Computed values

| compound | space group | system | lab value | functional | remark | result |
|---|---|---|---|---|---|---|
| NbBiLi2O6 | #148 | +1% (0001) biaxial strain | - | DFT (PBE) | - | energy relative to the unstrained cell 1.196 meV/atom; mean in-plane stress, positive in tension 1.910 GPa |
| RuPdSi2 | P21 | - | - | SevenNet-l3i5 (machine-learned potential) | - | formation energy -0.6 eV/atom |
| NbZr2N3 | #164 | - | - | PET-MAD-S 1.6 (machine-learned potential) | - | volume 12 Å³/atom |
| NiIr | #123 | - | - | PET-OMat-S (machine-learned potential) | - | formation energy 0.0 eV/atom |
| Ti2SnO6 | C222 | - | - | HSE06 hybrid DFT | - | computed band gap 5.0 eV |
| AgSe3 | P4/mmm | - | - | DFT (PBE) | - | bulk modulus 39 GPa |
| HgBa2B2O6 | #166 | - | - | DFT (PBEsol) | - | lattice constant a 5.447 Å; lattice constant c 17.86 Å; density 6.433 g/cm³; mean distance to the nearest neighbour 1.731 Å |
| Zn3S2Te | #119 | - | - | DFT (PBE) | - | lowest optical phonon at the zone centre (negative if imaginary) 60.18 cm⁻¹ |
| InAgTe2 | #166 | - | - | DFT-LDA | - | density of states within about 0.2 eV of the Fermi level 0.549 states/eV per atom; mean Fermi velocity 6.558 10⁵ m/s |
| MnKH3 | #221 | spin-paired calculation | - | DFT-LDA | doubtful: it includes the strain energy of another functional's geometry | energy relative to the ferromagnetic start 875.6 meV per Mn atom |
| Hf2Sr2SiCl5 | #71 | (010) in-plane biaxial strain of +1%, no out-of-plane cell relaxation | - | DFT (PBE) | doubtful | density of states within about 0.2 eV of the Fermi level 0.263 states/eV per atom |
| Sn4SSeTe2 | #10 | +3% (001) biaxial strain | - | DFT (PBE) | - | lattice constant a 7.751 Å; lattice constant b 4.493 Å; lattice constant c 7.376 Å; density 5.807 g/cm³; mean distance to the nearest neighbour 3.051 Å; shortest distance from Sn to its first shell of neighbours 2.981 Å |
| NiAs-type MoN | P63/mmc | - | MoN (hexagonal): density 9.18 g/cm³ (theoretical density) | DFT (PBEsol) | - | lattice constant a 2.826 Å; lattice constant c 5.643 Å; density 9.359 g/cm³; mean distance to the nearest neighbour 2.157 Å |
| trigonal Ge2Sb2Te5 | - | - | formation enthalpy -96.16 kJ/mol (layered tetradymite-like, 298 K, silver-saturated, extrapolated from 455-505 K, EMF of galvanic cells) | DFT (PBEsol) | doubtful: it includes the strain energy of another functional's geometry | formation energy -0.1 eV/atom |
| geikielite (MgTiO3) | R-3 | +2% biaxial strain in the (0001) plane, other dimensions held | - | DFT (PBE) | doubtful | hole mass (harmonic mean over directions) 2.463 m_e |
| Ti3ZrSi3Ge | #6 | - | - | DFT (PBE) | - | volume 16 Å³/atom |
| CoIrRu2 | #156 | - | - | r2SCAN meta-GGA | - | computed band gap 0.0 eV |
| MnPO3 | #12 | - | - | r²SCAN0 | - | computed smallest direct gap 6.353 eV; largest spin moment on one atom 4.608 μB |
| AuMg5 | #155 | - | - | LAK | - | formation energy -0.2 eV/atom |
| ScAsSe2Te | - | sheet | - | HSEsol | doubtful | ionization potential 4.8 eV |
| MoTaS4 | #187 | +1% (0001) biaxial strain | - | PBE+D3(BJ) | - | strain normal to the (0001) plane -0.228 % |
| Cs2Ge2Br3I3 | #47 | - | - | DFT (PBE) | - | volume 40 Å³/atom |
| B1 GeC | - | - | - | GFN1-xTB (tight binding) | - | density of states within about 0.2 eV of the Fermi level 0.476 states/eV per atom; mean Fermi velocity 5.471 10⁵ m/s; energy relative to the P63mc structure 958.3 meV/atom |
| antiperovskite ZnCo3C | - | - | - | DFT (PBEsol) | - | density of states within about 0.2 eV of the Fermi level 0.827 states/eV per atom; spin polarisation near the Fermi level -47.70 %; largest spin moment on one atom 0.336 μB |